Relaxed structures from a DFT study of a Si vacancy near the interface of SiO2 on Si0.75Ge0.25(110) strained to Si

They can include metastable forms and reference structures, such as a clean host or a free molecule. Learned potentials proposed many of the starting structures, and made any amorphous part.

A periodic cell (Ge24H6O73Si127, charge -1, net moment 1 μB), relaxed in r2SCAN:
230
Lattice="10.8886 0 0 0 11.5491 0 -0.1192 0.8476 31.2664" pbc="T T T"
Si 1.483 0.347 0.626
Si 7.927 2.188 0.648
Si 1.501 4.119 0.553
Si 7.959 6.103 0.641
Si 2.854 6.063 0.687
Si 1.451 7.923 0.662
Si 2.716 9.906 0.709
Si 2.893 2.226 0.783
Si 6.673 4.16 0.848
Si 6.703 8.062 0.846
Si 8.068 9.961 0.813
Si 6.627 0.241 0.869
Si -0.007 0.337 2.513
Si 9.484 2.237 2.47
Si 0.01 4.155 2.467
Si 9.48 6.057 2.482
Ge 0.005 7.982 2.584
Si 9.527 9.957 2.631
Si 4.013 6.081 2.725
Si 3.978 9.936 2.695
Si 5.336 0.281 2.794
Si 4.032 2.214 2.801
Ge 5.39 4.157 2.821
Ge 5.386 8.026 2.8
Si 8.144 2.236 4.479
Si 1.271 4.2 4.508
Si 8.183 6.082 4.517
Si 1.225 0.309 4.551
Si 6.765 0.332 4.634
Si 2.66 6.084 4.624
Si 1.286 7.979 4.626
Ge 2.632 9.939 4.634
Ge 8.167 9.943 4.616
Ge 2.6 2.239 4.662
Si 6.835 4.168 4.677
Si 6.805 7.985 4.688
Si 10.829 0.293 6.515
Ge 9.448 2.218 6.492
Ge 10.853 4.198 6.517
Si 4.065 6.087 6.535
Si 9.474 6.131 6.494
Si 5.439 0.308 6.582
Ge 4.045 2.259 6.624
Si 5.456 4.186 6.583
Si 5.418 8.017 6.596
Si 10.845 8.019 6.565
Si 4.063 9.944 6.56
Si 9.496 9.932 6.594
Ge 1.308 0.319 8.482
Si 6.786 0.316 8.505
Si 8.128 2.24 8.494
Si 6.764 4.147 8.523
Si 1.292 4.185 8.524
Ge 2.704 6.102 8.511
Ge 8.109 6.112 8.466
Si 1.307 8.038 8.499
Si 2.696 9.93 8.475
Si 8.137 9.941 8.517
Si 2.659 2.282 8.569
Si 6.734 8.055 8.557
Si 9.515 2.253 10.416
Si 4.003 9.917 10.413
Ge 5.397 0.313 10.454
Si 10.844 0.296 10.472
Si 4.003 2.251 10.481
Ge 5.407 4.18 10.489
Si 10.847 4.19 10.48
Si 4.061 6.142 10.474
Ge 9.435 6.162 10.514
Si 0.002 8.056 10.473
Si 5.398 8.055 10.507
Si 9.481 9.929 10.452
Si 8.158 2.286 12.326
Si 6.817 0.382 12.386
Si 2.669 2.213 12.411
Si 1.359 4.174 12.386
Si 1.345 8.025 12.422
Si 2.763 9.899 12.402
Ge 8.079 9.912 12.411
Si 1.37 11.806 12.376
Si 6.768 4.17 12.456
Ge 2.794 6.116 12.492
Ge 7.928 6.257 12.519
Si 6.352 8.239 12.67
Si 4.395 9.727 14.131
Si 4.068 2.167 14.301
Ge 9.553 2.218 14.255
Si 0.002 4.178 14.296
Si 9.492 6.096 14.325
Ge 0.022 11.75 14.348
Si 5.451 11.824 14.279
Si 5.401 4.093 14.357
Ge 4.436 6.319 14.431
Si -0.015 7.983 14.355
Si 9.457 9.846 14.376
Si 1.509 4.094 16.113
Si 2.788 2.123 16.242
Si 2.839 5.995 16.218
Ge 8.045 6.046 16.22
Si 2.935 9.785 16.197
Si 7.984 9.795 16.222
Si 6.768 11.785 16.227
Ge 8.217 2.148 16.261
Si 6.764 4.04 16.254
Ge 1.395 7.926 16.321
Si 6.53 7.915 16.328
Si 1.482 11.721 16.254
Si 0.225 4.171 18.015
Si 9.545 5.912 18.031
Si 9.734 2.278 18.115
Si 9.396 9.911 18.098
Si 4.13 2.137 18.198
Si 5.485 4.054 18.23
Si 4.058 5.933 18.215
Si 10.711 7.951 18.199
Si 0.02 11.721 18.156
Si 5.468 11.75 18.187
Si 4.049 9.901 18.328
Si 5.321 7.877 18.379
H 3.207 2.122 19.375
O 8.746 2.688 19.385
O 8.681 5.447 19.37
O 1.042 4.298 19.465
O 8.58 10.104 19.533
O 6.456 11.699 19.516
O 6.468 4.018 19.571
O 3.131 5.912 19.582
O 0.809 11.505 19.593
O 3.098 10.229 19.663
O 6.118 7.6 19.827
Si 8.046 4.056 19.915
Si 1.903 5.295 20.412
Si 7.46 10.834 20.433
Si 0.288 7.897 20.488
Si 1.772 10.601 20.529
O 1.003 6.513 20.978
O 1.104 9.207 21.005
H 9.85 7.938 21.138
Si 6.128 8.166 21.326
O 6.7 9.68 21.286
O 8.321 4.063 21.489
O 8.099 11.872 21.502
O 2.46 4.475 21.682
O 1.981 11.443 21.896
O 4.644 8.232 21.998
O 6.973 7.191 22.33
O 3.102 2.076 22.592
O 4.941 3.97 22.564
Si 3.346 3.668 22.731
Si 8.745 4.578 22.935
Si 7.701 0.822 22.984
O 6.596 1.995 22.984
O 9.191 6.143 23.012
Si 2.079 0.943 23.12
O 9.99 3.719 23.481
Si 8.106 7.252 23.496
O 0.699 1.65 23.609
Si 6.085 3.402 23.577
Si 4.456 8.329 23.601
O 8.425 8.846 23.673
O 9.018 1.283 23.775
O 7.375 4.357 23.8
O 7.026 11.151 23.773
O 3.199 9.252 23.977
Si 10.218 2.273 24.176
O 4.133 6.853 24.214
O 2.935 4.039 24.267
O 5.819 8.923 24.263
Si 7.235 9.704 24.409
O 2.666 11.745 24.44
H 0.377 9.159 24.773
O 0.778 10.027 24.84
O 5.35 3.265 25.029
Si 2.376 10.238 24.96
O 7.831 6.827 25.058
Si 3.905 3.791 25.549
Si 3.62 6.692 25.746
O 10.135 2.511 25.791
O 2.016 6.963 25.856
O 7.599 9.928 25.971
O 10.298 7.155 26.117
O 9.091 4.874 26.343
O 4.008 5.225 26.307
Si 8.822 6.468 26.289
O 3.278 2.678 26.523
O 2.868 10.012 26.496
H 6.665 12.262 26.469
O 4.381 7.837 26.585
Si 0.811 7.041 26.93
Si 9.477 3.425 26.956
Si 6.77 10.898 26.987
O 5.312 10.273 27.188
Si 4.074 9.269 27.277
O 8.136 2.803 27.634
O 8.155 7.041 27.642
O 1.383 1.317 27.794
O 0.878 5.762 27.888
O 1.003 8.311 27.897
Si 2.66 2.288 27.95
O 10.491 3.577 28.215
O 7.479 10.907 28.44
O 9.869 12.05 28.551
O 2.187 3.641 28.713
O 9.678 9.45 28.716
Si 0.8 4.466 28.827
O 3.85 8.889 28.84
O 3.746 1.496 28.857
O 7.381 4.966 28.924
Si 7.457 3.367 28.996
Si 7.431 6.564 29.001
Si 0.543 12.141 28.964
O 5.932 2.856 29.081
O 5.925 7.165 29.086
Si 0.352 9.198 29.064
O 1.111 10.629 29.127
Si 8.931 10.838 29.097
Si 4.802 2.084 29.93
Si 4.766 8.008 29.853
O 8.308 2.933 30.319
O 8.318 6.997 30.3
O 0.664 1.354 30.39
O 0.554 4.876 30.372
O 0.47 8.534 30.53
O 3.783 7.004 30.664
O 8.852 10.935 30.702
O 5.519 0.927 30.798
H 3.534 10.771 30.828
O 3.994 3.074 30.922
O 5.512 9.03 30.857
H 5.585 5.053 30.992

A periodic cell (Ge24H6O73Si127), relaxed in r2SCAN:
230
Lattice="10.8886 0 0 0 11.5491 0 -0.1192 0.8476 31.2664" pbc="T T T"
Si 1.513 4.133 0.548
Si 1.494 0.359 0.616
Si 7.939 2.205 0.65
Si 7.973 6.12 0.63
Si 2.867 6.077 0.684
Si 1.464 7.936 0.659
Si 2.728 9.92 0.701
Si 2.902 2.24 0.781
Si 6.687 4.179 0.846
Si 6.714 8.078 0.832
Si 8.079 9.976 0.807
Si 6.644 0.259 0.88
Si 0.009 0.36 2.508
Si 9.502 2.261 2.469
Si 0.026 4.179 2.467
Si 9.496 6.08 2.475
Ge 0.022 8.002 2.585
Si 9.547 9.978 2.622
Si 4.026 6.1 2.727
Si 3.993 9.957 2.688
Si 5.349 0.303 2.8
Si 4.046 2.236 2.799
Ge 5.404 4.178 2.82
Ge 5.398 8.046 2.787
Si 1.243 0.337 4.545
Si 8.162 2.264 4.477
Si 1.29 4.228 4.508
Si 8.198 6.108 4.508
Si 6.785 0.36 4.634
Si 2.678 6.111 4.631
Si 1.306 8.006 4.625
Ge 2.649 9.967 4.629
Ge 8.184 9.969 4.605
Ge 2.618 2.267 4.661
Si 6.851 4.195 4.674
Si 6.822 8.012 4.672
Si 10.847 0.326 6.507
Ge 9.468 2.252 6.491
Ge -0.016 4.231 6.516
Si 4.087 6.119 6.545
Si 9.492 6.161 6.486
Si 5.463 0.342 6.583
Ge 4.065 2.292 6.62
Si 5.477 4.218 6.584
Si 10.862 8.048 6.563
Si 5.437 8.05 6.578
Si 4.084 9.979 6.553
Si 9.518 9.964 6.58
Ge 1.329 0.359 8.47
Si 6.814 0.357 8.507
Si 8.159 2.285 8.5
Si 1.314 4.223 8.525
Si 6.782 4.181 8.526
Ge 2.725 6.139 8.528
Ge 8.127 6.144 8.458
Si 1.328 8.072 8.496
Si 6.763 8.095 8.527
Si 2.712 9.966 8.465
Si 8.164 9.979 8.504
Si 2.679 2.318 8.563
Ge 5.41 0.346 10.445
Si 9.546 2.306 10.429
Si 4.015 9.952 10.402
Si 9.52 9.973 10.429
Si -0.022 0.345 10.458
Si 4.013 2.282 10.481
Si 0.008 4.245 10.5
Ge 5.421 4.206 10.494
Si 4.101 6.184 10.492
Ge 9.46 6.196 10.499
Si 0.027 8.085 10.472
Si 5.428 8.1 10.47
Si 8.165 2.313 12.328
Si 6.818 0.412 12.379
Si 2.682 2.254 12.414
Si 1.42 4.243 12.429
Si 1.351 8.067 12.44
Si 2.748 9.948 12.378
Ge 8.125 9.971 12.379
Si 1.363 11.853 12.375
Si 6.778 4.203 12.461
Ge 2.88 6.221 12.549
Ge 7.957 6.275 12.5
Si 6.449 8.287 12.58
Si 4.323 9.784 14.126
Si 4.061 2.203 14.31
Ge 9.553 2.222 14.252
Si 0.006 4.184 14.298
Si 9.493 6.093 14.323
Ge 0.012 11.749 14.347
Si 5.444 11.85 14.271
Si 5.459 4.1 14.399
Si -0.023 7.986 14.365
Si 9.44 9.841 14.373
Ge 4.45 6.303 14.674
Si 1.476 4.074 16.131
Si 7.871 9.694 16.148
Ge 8.059 5.974 16.226
Si 2.902 9.79 16.203
Si 6.741 11.739 16.22
Si 2.776 2.12 16.253
Ge 8.226 2.081 16.26
Si 6.78 3.971 16.306
Si 2.762 5.991 16.342
Si 6.413 7.731 16.254
Si 1.458 11.723 16.257
Ge 1.351 7.941 16.353
Si 0.202 4.128 18.043
Si 9.71 2.232 18.129
Si 9.531 5.881 18.06
Si 9.3 9.844 18.056
Si -0.043 11.658 18.131
Si 4.104 2.113 18.213
Si 10.668 7.933 18.227
Si 5.448 11.734 18.189
Si 5.467 4.021 18.272
Si 4.01 5.887 18.306
Si 4.021 9.893 18.327
Si 5.25 7.839 18.381
H 3.177 2.082 19.386
O 8.695 2.651 19.367
O 8.636 5.414 19.371
O 1.036 4.253 19.477
O 8.515 10.088 19.493
O 6.424 11.703 19.52
O 6.436 3.989 19.617
O 0.716 11.37 19.565
O 3.122 5.861 19.688
O 3.069 10.226 19.651
O 6.132 7.616 19.779
Si 8.022 4.019 19.934
Si 7.428 10.827 20.431
Si 1.857 5.245 20.468
Si 0.256 7.872 20.52
Si 1.735 10.556 20.528
O 0.925 6.46 20.982
O 1.134 9.14 21.026
H 9.818 7.956 21.161
Si 6.125 8.146 21.304
O 6.666 9.671 21.273
O 8.356 4.016 21.49
O 8.09 11.855 21.49
O 2.382 4.429 21.746
O 1.923 11.445 21.86
O 4.639 8.175 21.969
O 6.991 7.173 22.288
O 3.088 2.039 22.595
O 4.906 3.949 22.565
Si 3.317 3.629 22.764
Si 8.743 4.561 22.939
Si 7.688 0.811 22.976
O 6.589 1.989 22.962
O 9.192 6.127 22.989
Si 2.05 0.916 23.112
O 9.98 3.708 23.507
Si 8.11 7.239 23.475
O 0.68 1.633 23.609
Si 6.069 3.391 23.566
Si 4.451 8.291 23.577
O 8.417 8.837 23.643
O 9.003 1.27 23.769
O 7.353 4.36 23.771
O 7.008 11.136 23.753
O 3.195 9.218 23.94
Si 10.204 2.255 24.187
O 4.133 6.822 24.206
O 5.818 8.893 24.221
O 2.924 3.993 24.301
Si 7.224 9.687 24.386
O 2.638 11.696 24.413
H 0.352 9.107 24.842
O 0.766 9.972 24.807
Si 2.362 10.188 24.936
O 5.356 3.247 25.026
O 7.848 6.816 25.039
Si 3.918 3.768 25.57
Si 3.635 6.675 25.747
O 10.125 2.485 25.801
O 2.034 6.954 25.867
O 7.586 9.907 25.947
O 10.313 7.145 26.108
O 9.1 4.863 26.334
O 4.024 5.209 26.311
Si 8.835 6.459 26.277
H 6.686 12.254 26.446
O 2.86 9.968 26.468
O 3.313 2.656 26.555
O 4.409 7.824 26.569
Si 0.822 7.03 26.933
Si 9.478 3.416 26.96
Si 6.77 10.889 26.965
O 5.301 10.284 27.157
Si 4.083 9.256 27.255
O 8.134 2.802 27.638
O 8.165 7.034 27.628
O 1.391 1.31 27.798
O 0.883 5.751 27.889
O 1.002 8.3 27.904
Si 2.668 2.276 27.971
O 10.493 3.57 28.218
O 7.48 10.889 28.419
O 9.87 12.044 28.54
O 2.189 3.633 28.726
O 9.678 9.443 28.719
Si 0.802 4.458 28.831
O 3.862 8.886 28.821
O 3.742 1.486 28.893
O 7.384 4.969 28.927
Si 7.458 3.371 28.998
Si 7.443 6.568 28.991
Si 0.542 12.135 28.962
O 5.934 2.856 29.085
O 5.94 7.173 29.081
Si 0.353 9.193 29.066
O 1.111 10.625 29.13
Si 8.928 10.834 29.083
Si 4.78 8.018 29.843
Si 4.811 2.089 29.943
O 8.313 2.942 30.322
O 8.332 7.003 30.291
O 0.659 1.352 30.389
O 0.557 4.879 30.375
O 0.472 8.538 30.539
O 3.801 7.02 30.668
O 8.846 10.947 30.689
O 5.531 0.938 30.817
O 5.526 9.047 30.843
H 3.55 10.78 30.824
O 4.013 3.091 30.934
H 5.592 5.07 30.997

A periodic cell (Ge24H6O73Si127, charge +1, net moment 1 μB), relaxed in r2SCAN:
230
Lattice="10.8886 0 0 0 11.5491 0 -0.1192 0.8476 31.2664" pbc="T T T"
Si 1.52 4.113 0.54
Si 1.502 0.339 0.608
Si 7.944 2.18 0.637
Si 7.979 6.099 0.622
Si 1.474 7.917 0.649
Si 2.874 6.055 0.677
Si 2.736 9.899 0.696
Si 2.908 2.22 0.772
Si 6.696 4.156 0.835
Si 6.721 8.056 0.825
Si 8.086 9.954 0.799
Si 6.646 0.235 0.862
Si 0.019 0.327 2.501
Si 9.51 2.227 2.457
Si 0.034 4.145 2.455
Si 9.508 6.049 2.461
Ge 0.032 7.972 2.575
Si 9.556 9.947 2.613
Si 4.038 6.07 2.716
Si 3.999 9.927 2.686
Si 5.357 0.27 2.788
Si 4.057 2.205 2.788
Ge 5.415 4.146 2.809
Ge 5.405 8.016 2.777
Si 1.254 0.299 4.536
Si 8.172 2.222 4.464
Si 1.3 4.189 4.491
Si 8.213 6.07 4.489
Si 6.797 0.319 4.619
Ge 2.629 2.227 4.648
Si 2.686 6.072 4.616
Si 1.316 7.971 4.614
Ge 2.66 9.929 4.632
Ge 8.198 9.93 4.594
Si 6.867 4.157 4.66
Si 6.836 7.974 4.651
Si -0.026 0.279 6.5
Ge 9.479 2.205 6.479
Ge -0.006 4.181 6.496
Si 4.098 6.074 6.524
Si 9.511 6.119 6.461
Si 5.48 0.293 6.57
Ge 4.087 2.242 6.597
Si 5.49 4.172 6.565
Si -0.013 8.008 6.554
Si 5.449 8.004 6.551
Si 4.098 9.935 6.558
Si 9.528 9.924 6.571
Ge 8.142 6.09 8.425
Ge 1.35 0.306 8.464
Si 6.821 0.31 8.5
Si 8.169 2.232 8.486
Si 2.71 2.257 8.54
Si 6.794 4.133 8.507
Si 1.344 4.151 8.488
Ge 2.728 6.085 8.497
Si 1.348 8.032 8.484
Si 6.779 8.046 8.49
Si 2.743 9.913 8.49
Si 8.174 9.934 8.497
Si -0.009 0.301 10.447
Ge 5.419 0.301 10.445
Si 9.54 2.249 10.425
Ge 9.555 6.106 10.405
Si 5.438 8.021 10.426
Si 4.044 9.904 10.45
Si 9.532 9.931 10.42
Si 4.02 2.237 10.473
Si 0.054 4.155 10.459
Ge 5.432 4.156 10.472
Si 4.097 6.125 10.458
Si 0.043 8.046 10.453
Si 8.151 2.222 12.327
Si 2.695 2.228 12.413
Si 6.788 4.126 12.433
Si 1.421 4.211 12.415
Ge 8.127 6.084 12.397
Si 1.331 8.04 12.44
Si 6.728 8.017 12.36
Si 2.726 9.912 12.411
Ge 8.148 9.91 12.39
Si 1.351 11.846 12.385
Si 6.786 11.869 12.397
Ge 2.862 6.196 12.499
Si 4.055 2.247 14.321
Ge 9.535 2.229 14.252
Si 0.029 4.168 14.306
Si 9.521 6.069 14.32
Si 5.43 11.858 14.321
Si 5.466 4.153 14.375
Si -0.027 7.981 14.373
Si 9.445 9.841 14.387
Si 3.99 10.015 14.376
Ge -0.005 11.76 14.354
Ge 4.445 6.403 14.57
Si 1.492 4.138 16.143
Ge 8.04 6.015 16.19
Si 7.892 9.751 16.169
Ge 8.212 2.127 16.262
Si 2.773 2.173 16.273
Si 6.755 4.023 16.305
Si 2.787 6.072 16.302
Si 6.434 7.822 16.258
Si 1.36 11.841 16.309
Si 6.734 11.78 16.258
Ge 1.297 7.962 16.387
Si 2.725 9.893 16.372
Si 0.184 4.18 18.047
Si 9.492 5.929 18.052
Si 9.293 9.884 18.096
Si 4.093 2.157 18.235
Si 9.674 2.292 18.152
Si 10.798 11.728 18.195
Si 5.434 11.778 18.224
Si 5.442 4.073 18.279
Si 3.999 5.943 18.287
Si 10.636 7.957 18.26
Si 5.234 7.896 18.39
Si 3.987 9.951 18.394
O 8.586 5.472 19.35
H 3.158 2.13 19.4
O 8.644 2.72 19.364
O 0.996 4.306 19.488
O 8.485 10.103 19.516
O 6.415 11.742 19.543
O 6.395 4.054 19.631
O 3.071 5.922 19.637
O 0.733 11.424 19.583
O 3.082 10.27 19.742
O 6.123 7.675 19.777
Si 7.981 4.086 19.946
Si 1.847 5.287 20.47
Si 7.412 10.859 20.461
Si 0.235 7.897 20.556
Si 1.718 10.599 20.576
O 0.925 6.496 21.013
O 1.095 9.182 21.036
H 9.792 7.97 21.185
Si 6.115 8.179 21.318
O 6.638 9.711 21.295
O 8.339 4.085 21.49
O 8.094 11.884 21.503
O 2.417 4.458 21.715
O 1.892 11.475 21.906
O 4.628 8.19 21.975
O 6.997 7.205 22.28
O 3.095 2.067 22.591
O 4.92 3.973 22.562
Si 3.331 3.657 22.756
Si 7.698 0.838 22.995
O 6.607 2.022 22.97
Si 8.739 4.599 22.951
O 9.194 6.162 23
Si 2.059 0.957 23.145
O 9.973 3.731 23.495
Si 8.108 7.274 23.481
O 0.699 1.685 23.634
Si 6.074 3.418 23.576
Si 4.443 8.316 23.586
O 8.412 8.87 23.646
O 9.023 1.286 23.773
O 7.353 4.393 23.784
O 7.007 11.168 23.766
O 3.194 9.252 23.948
Si 10.209 2.287 24.193
O 4.128 6.845 24.206
O 5.816 8.918 24.218
O 2.927 4.024 24.289
Si 7.219 9.715 24.396
O 2.655 11.733 24.437
O 0.769 10.021 24.814
H 0.341 9.165 24.88
O 5.351 3.266 25.027
O 7.842 6.846 25.042
Si 2.366 10.222 24.952
Si 3.91 3.787 25.566
Si 3.629 6.691 25.746
O 10.13 2.515 25.802
O 2.027 6.964 25.856
O 7.579 9.925 25.957
O 10.309 7.158 26.112
O 9.089 4.88 26.332
O 4.018 5.226 26.311
Si 8.83 6.476 26.277
H 6.676 0.718 26.474
O 3.296 2.671 26.541
O 2.859 9.988 26.483
O 4.402 7.839 26.57
Si 0.821 7.035 26.928
Si 9.474 3.437 26.96
Si 6.764 10.899 26.984
O 5.298 10.289 27.181
Si 4.077 9.266 27.267
O 8.133 2.806 27.628
O 8.158 7.044 27.629
O 1.388 1.311 27.793
O 0.889 5.756 27.885
O 1.012 8.305 27.898
Si 2.665 2.28 27.96
O 10.484 3.584 28.221
O 7.48 10.887 28.435
O 9.872 12.04 28.541
O 2.186 3.63 28.727
O 9.685 9.438 28.715
Si 0.803 4.464 28.825
O 3.856 8.88 28.83
O 3.744 1.486 28.874
O 7.395 4.965 28.933
Si 7.462 3.366 28.992
Si 7.444 6.564 28.988
Si 0.545 12.132 28.958
O 5.939 2.853 29.082
O 5.937 7.159 29.079
Si 0.359 9.19 29.061
O 1.116 10.623 29.134
Si 8.935 10.827 29.083
Si 4.779 8.004 29.838
Si 4.814 2.077 29.928
O 8.318 2.923 30.313
O 8.335 7 30.287
O 0.663 1.345 30.389
O 0.56 4.878 30.374
O 0.48 8.527 30.532
O 3.806 7 30.665
O 8.864 10.932 30.693
O 5.532 0.922 30.802
O 5.527 9.028 30.844
H 3.569 10.761 30.83
O 4.019 3.073 30.929
H 5.595 5.048 30.992

A periodic cell (Ge24H6O73Si127, charge -1, net moment 1 μB), relaxed in r2SCAN:
230
Lattice="10.8886 0 0 0 11.5491 0 -0.1192 0.8476 31.2664" pbc="T T T"
Si 1.5 0.306 0.645
Si 1.507 4.08 0.56
Si 7.968 6.066 0.644
Si 7.937 2.136 0.656
Si 2.861 6.017 0.698
Si 1.466 7.883 0.656
Si 2.731 9.863 0.731
Si 2.899 2.188 0.797
Si 6.707 8.019 0.848
Si 8.072 9.919 0.813
Si 6.622 0.196 0.855
Si 6.692 4.114 0.852
Si 0.009 0.268 2.529
Si 9.498 2.166 2.479
Si 0.019 4.087 2.469
Si 9.498 5.994 2.477
Ge 0.019 7.921 2.58
Si 9.536 9.893 2.636
Si 4.034 6.018 2.726
Si 3.99 9.875 2.723
Si 5.353 0.216 2.796
Si 4.054 2.153 2.806
Ge 5.413 4.094 2.828
Ge 5.4 7.967 2.804
Si 8.166 2.149 4.491
Si 1.291 4.116 4.504
Si 8.209 6.005 4.512
Si 1.248 0.228 4.57
Si 6.786 0.247 4.639
Si 2.677 6.004 4.619
Si 1.306 7.904 4.628
Ge 8.19 9.863 4.626
Ge 2.625 2.158 4.668
Si 6.865 4.088 4.68
Si 6.829 7.906 4.683
Ge 2.656 9.86 4.674
Si -0.025 0.192 6.542
Ge 9.473 2.113 6.506
Ge -0.014 4.095 6.51
Si 4.092 5.989 6.52
Si 9.51 6.038 6.482
Si 5.469 0.206 6.593
Ge 4.082 2.155 6.623
Si 5.489 4.088 6.585
Si -0.016 7.934 6.573
Si 5.449 7.918 6.587
Si 4.094 9.844 6.609
Si 9.518 9.842 6.608
Ge 8.149 6.005 8.446
Si 8.157 2.114 8.512
Si 1.337 4.046 8.497
Si 6.804 4.037 8.524
Ge 2.716 5.988 8.476
Si 1.346 7.943 8.506
Si 6.767 7.941 8.539
Si 8.161 9.836 8.535
Ge 1.35 11.741 8.517
Si 6.8 11.752 8.53
Si 2.702 2.156 8.565
Si 2.758 9.812 8.562
Si 9.546 2.095 10.438
Si -0.001 4.026 10.434
Si 4.07 6.028 10.422
Ge 9.558 6.012 10.434
Si 4.021 2.142 10.495
Ge 5.424 4.069 10.474
Si 5.457 7.901 10.489
Si 0.047 7.969 10.478
Si 4.067 9.778 10.541
Si 9.493 9.813 10.485
Si 0.019 11.695 10.525
Ge 5.415 11.75 10.494
Si 8.155 2.123 12.333
Si 2.679 2.115 12.427
Si 6.809 4.025 12.416
Si 1.335 4.057 12.368
Ge 2.731 5.994 12.386
Ge 8.092 6.034 12.381
Ge 8.056 9.734 12.441
Si 6.798 11.762 12.449
Si 1.369 7.96 12.45
Si 1.458 11.66 12.452
Si 6.52 7.835 12.581
Si 2.914 9.733 12.618
Ge 4.405 6.275 14.167
Si 4.064 2.127 14.32
Ge 9.554 2.213 14.254
Si 5.397 4.063 14.29
Si 0.003 4.177 14.301
Si 9.481 6.09 14.313
Si -0.021 7.976 14.369
Si 9.452 9.841 14.39
Ge 0.014 11.744 14.359
Si 5.449 11.774 14.384
Si 4.394 9.675 14.68
Si 1.536 4.196 16.099
Si 2.893 6.111 16.126
Ge 7.851 6.271 16.082
Si 6.717 4.174 16.212
Si 6.324 8.303 16.205
Si 2.768 2.197 16.259
Ge 8.209 2.294 16.255
Ge 1.367 7.978 16.349
Si 8.012 9.954 16.261
Si 1.379 11.85 16.322
Si 6.782 11.932 16.296
Si 2.765 9.937 16.422
Si 0.153 4.313 17.945
Si 9.397 6.051 17.915
Si 9.698 2.399 18.117
Si 9.395 9.998 18.144
Si 4.106 2.237 18.212
Si 5.455 4.157 18.201
Si 4.049 6.039 18.168
Si 10.663 8.003 18.197
Si 5.446 11.847 18.243
Si -0.04 11.854 18.217
Si 5.239 8.031 18.378
Si 3.96 10.036 18.465
O 8.591 5.558 19.277
H 3.182 2.259 19.39
O 8.708 2.812 19.379
O 0.898 4.489 19.43
O 3.071 5.977 19.497
O 6.415 4.111 19.558
O 8.552 10.144 19.567
O 0.794 11.644 19.632
O 6.451 11.79 19.56
O 6.126 7.737 19.775
O 3.082 10.358 19.844
Si 7.995 4.179 19.884
Si 1.862 5.388 20.374
Si 0.231 7.945 20.488
Si 7.449 10.903 20.461
Si 1.686 10.701 20.597
O 1.04 6.627 21.013
O 0.967 9.308 20.993
H 9.793 7.931 21.137
Si 6.13 8.241 21.304
O 6.67 9.766 21.314
O 8.293 4.224 21.45
O 8.126 11.92 21.526
O 2.44 4.502 21.598
O 4.646 8.266 21.98
O 1.83 11.478 22.005
O 6.998 7.266 22.291
O 4.912 4 22.509
O 3.064 2.112 22.561
Si 3.314 3.71 22.675
Si 8.706 4.661 22.922
Si 7.701 0.874 22.999
O 6.622 2.067 22.952
O 9.19 6.212 23.036
Si 2.048 1.016 23.173
Si 6.057 3.458 23.536
O 9.921 3.756 23.459
Si 8.101 7.328 23.494
Si 4.455 8.381 23.584
O 0.693 1.748 23.671
O 8.419 8.925 23.667
O 9.02 1.302 23.807
O 7.322 4.445 23.765
O 6.993 11.218 23.783
O 3.223 9.342 23.952
Si 10.185 2.34 24.194
O 2.908 4.085 24.213
O 4.112 6.909 24.187
H 0.389 9.662 24.171
O 5.821 8.962 24.251
Si 7.221 9.767 24.411
O 2.657 11.808 24.475
O 5.312 3.286 24.976
O 0.824 9.915 24.988
Si 2.401 10.284 24.983
O 7.806 6.899 25.051
Si 3.87 3.819 25.502
Si 3.596 6.718 25.716
O 10.119 2.578 25.8
O 1.995 6.963 25.819
O 7.59 9.984 25.97
O 10.268 7.15 26.129
O 9.008 4.898 26.334
O 3.998 5.248 26.259
Si 8.785 6.501 26.286
H 6.603 0.73 26.527
O 3.24 2.709 26.479
O 2.903 10.068 26.511
O 4.354 7.852 26.572
Si 0.799 7.075 26.9
Si 9.448 3.475 26.967
Si 6.762 10.912 27.025
Si 4.069 9.268 27.302
O 5.335 10.236 27.262
O 8.136 2.799 27.646
O 8.113 7.062 27.642
O 1.379 1.338 27.797
Si 2.655 2.316 27.923
O 0.892 5.815 27.896
O 1.024 8.349 27.856
O 10.474 3.645 28.209
O 7.504 10.919 28.459
O 9.886 12.055 28.575
O 2.185 3.669 28.685
O 9.703 9.451 28.718
O 3.758 1.523 28.811
Si 0.806 4.508 28.815
O 7.414 4.956 28.943
O 3.828 8.854 28.854
Si 7.469 3.357 29.015
Si 7.423 6.556 29.005
Si 0.382 9.202 29.049
Si 0.563 12.145 28.975
O 5.94 2.862 29.101
O 5.905 7.123 29.088
O 1.138 10.636 29.128
Si 8.956 10.834 29.111
Si 4.8 2.075 29.919
Si 4.753 7.969 29.859
O 8.322 2.899 30.327
O 8.312 6.997 30.3
O 0.692 1.343 30.407
O 0.57 4.876 30.373
O 0.513 8.514 30.504
O 3.779 6.956 30.667
O 8.877 10.907 30.719
O 5.51 0.906 30.782
O 3.981 3.047 30.917
O 5.51 8.984 30.861
H 3.562 10.731 30.862
H 5.597 5.002 31.002
